Simulation summary

## Zr4RhCo (I422)
DFT-r2SCAN results
DOS within ~0.4 eV of E_F: 1.123 states/eV per atom

## Ca2ZnNSb (P4/mmm), neutral V_Ca defect, 30-atom supercell
DFT-r2SCAN results
DOS within ~0.4 eV of E_F: 0.186 states/eV per atom

## Pt2Se3Te (P2/m), Bi_Te defect, 1 out of 4
HISS results
DOS within ~0.4 eV of E_F: 0.126 states/eV per atom

## La3ScO (Pm-3m), neutral H interstitial, 35-atom cell
DFT (LDA) results
DOS within ~0.4 eV of E_F: 0.936 states/eV per atom